First-principles data

1. ZnWO4 (P2/c), (001) surface, 5.0 Å film: HSE06@PBE electron affinity 3.4 eV